Calculated properties

| compound | case | method | remark | result |
|---|---|---|---|---|
| Pca2_1 Hf₀.₅Zr₀.₅O₂ (100) slab in vacuum (6 cation layers) | polar axis: c, cation order: alternating Hf/Zr planes, added O (as peroxide): 2 per face per 26 Å² cell | r2SCAN+rVV10 | not checked against measurements | surface energy (mean of both faces, relative to the crystal and free O2 at 0 K) 2.26 J/m2; energy relative to the bulk monoclinic (P21/c) phase and free O2 at 0 K 637.2 meV per cation; energy of the crystal that it was cut from relative to the bulk monoclinic (P21/c) phase 38.7 meV per cation; energy change from the bare film (per O added as a peroxide, taking up O2, negative if favorable) 0.304 eV; vacuum level at the polarization's positive face minus that at its negative face -0.15 eV; change in ionisation energy from the bare film (from the bulk band edge, mean of both faces) 1.17 eV |
| free-standing (0001) film of 4 cation layers cut from layered hexagonal (P63/mmc) AlN | indices in the a, b, c = 3.3, 3.3, 4.1 Å setting, adsorbate-free | r2SCAN+rVV10 | not checked against measurements | surface energy (mean of both faces) 1.17 J/m2; energy relative to the bulk wurtzite (P63mc) phase 554.4 meV per cation; energy of the crystal that it was cut from relative to the bulk wurtzite (P63mc) phase 211.8 meV per cation; magnitude of the difference between its faces' vacuum levels 0.00 eV |